DFT results

When the (110) surface of ScZrZn2 (space group Fm-3m) (4.7 Å film) is calculated with r2SCAN meta-GGA, the surface energy σ is 1.5 J m-2.
We ran MACE-MPA-0 (machine-learned potential) on an intermetallic Ta2MnFe(110) slab (space group P4/mmm) (6.4 Å film) and found that its surface energy σ is 2.3 J m-2.
We ran SevenNet-0 (machine-learned potential) on the (100) surface of SrTiN2 (space group P4/nmm) (13.5 Å film) and found that its surface energy σ is 1.0 J m-2.
We ran PET-MAD-S 1.6 (machine-learned potential) on the (10-10) surface plane of yttrium ruthenium antimonide Y6RuSb2 (space group P-62m) (14.1 Å film) and found that its surface energy σ is 0.9 J m-2.
When the (10-10) surface plane of scandium rhodium arsenide ScRhAs (space group P-62m) (17.0 Å film) is calculated with MACE-MPA-0 (machine-learned potential), the surface energy σ is 1.4 J m-2.
We ran r2SCAN+SOC on the (010) surface plane of zirconium tantalum silicide Zr2Ta3Si4 (space group P2_1/c) (3.4 Å film) (remark: doubtful: it includes the strain energy of another functional's geometry) and found that its surface energy σ is 2.6 J m-2.
When the (110) surface of MgNbCo2 (space group Fm-3m) (4.2 Å film) is calculated with r2SCAN+rVV10, the surface energy σ is 2.2 J m-2.
We ran r2SCAN meta-GGA on an Ag4SiO4(001) slab (space group P4_2/n) (4.6 Å film) and found that its surface energy σ is 0.7 J m-2.
When an intermetallic FeCo2Al3(110) slab (space group P4/mmm) (4.0 Å film) is calculated with GAM (remark: doubtful: it includes the strain energy of another functional's geometry), the surface energy σ is 2.6 J m-2.
We ran PET-MAD-S 1.6 (machine-learned potential) on the (11-20) surface plane of barium strontium platinum silicide BaSrPtSi (space group R3m) (6.4 Å film) and found that its surface energy σ is 0.6 J m-2.
We ran DFT (PBEsol) on an intermetallic ScPt2In(110) slab (space group P4/mmm) (12.1 Å film) and found that its surface energy σ is 1.0 J m-2.
When an intermetallic Co4Pt5Cu(101) slab (space group P4/mmm) (10.6 Å film) is calculated with r2SCAN+rVV10 (remark: doubtful: it includes the strain energy of another functional's geometry), the surface energy σ is 2.4 J m-2.